{"compound": "elementary step RuH(PF₂)₂(PF₃)₂* + * → RuH(PF₂)(PF₃)₂* + PF₂* on Ru(0001)", "method": "rev-vdW-DF2", "remark": "this method missed its lab check; a bond is so stretched that an adsorbate may be little more than its pieces; the saddle has no imaginary mode on a rigid slab; the path may not begin at the reactant's pose", "activation barrier from the adsorbed reactant [eV]": 0.15}